DFT results

formula	symmetry	method	result
Y3Mg3CuZnGa	P-6	r2SCAN	unscreened plasma energy of free electrons 3.15 eV; least unscreened plasma energy over polarisations 2.58 eV; lowest plasmon 12.50 eV; plasmonic quality −ε1/ε2 at 633 nm 0.31; sunlight absorbed by an opaque piece 38 %; daylight through a 10 nm film 26 %
LaPTe	#11	r²SCAN+rVV10	electrons per atom (filled shells, La 5d) 2.1; band centre from the Fermi level (filled shells, La 5d) -2.75 eV; electrons per atom (filled shells, La 4f) 0.2; band centre from the Fermi level (filled shells, La 4f) -1.37 eV; electrons per atom (filled shells, P 3p) 3.5; band centre from the Fermi level (filled shells, P 3p) -2.79 eV
Sr₄Pd₃Zn	#25	r2SCAN	mean Bader charge (Sr) 1.28 e; mean Bader charge (Pd) -1.44 e; mean Bader charge (Zn) -0.81 e
RbCeBe₂Cl₈	#148	r²SCAN+U	energy of formation -2.08 eV/atom
CaY₂Sc	#123	r2SCAN	permittivity at 633 nm (ε1) -7.0; permittivity at 633 nm (ε2) 15
Na₂Pb₃S₄	#12	r²SCAN with spin–orbit coupling	r2SCAN gap with the coupling 1.45 eV
Ca2LaGa6	P6/mmm	r2SCAN	reflectance (450 nm) 43 %; reflectance (550 nm) 44 %; reflectance (633 nm) 48 %; reflectance (650 nm) 47 %
CaMg4Ge2	P42/mnm	r2SCAN	mean Bader basin volume (Ca) 16.0 Å³; mean Bader basin volume (Mg) 8.6 Å³; mean Bader basin volume (Ge) 48.0 Å³